Computed values

Formula; Symmetry; Case; Theory; Remark; Total spin magnetic moment of the cell [μB]; Largest local spin magnetic moment μ_spin [μB]
ReSTe; No. 119; neutral missing Te atom, calculated in a cell of 24 atoms; PBE; doubtful; 0.112; 0.064
ordered In0.25Ga0.25Al0.5P; No. 156; Si-on-P substitution (next to 4 Al), 25% Si doping; PBE+D3(BJ); doubtful; 0.306; 0.096
ordered GaSe0.75S0.25; No. 156; Si-on-Ga substitution (site 3 of 4), 25% Si doping; PBE+D3(BJ); doubtful; 0.124; 0.021
ordered Mo0.5W0.5STe; No. 156; neutral missing Te atom (next to 3 Mo), calculated in a cell of 24 atoms; LDA; -; 0.006; 0.002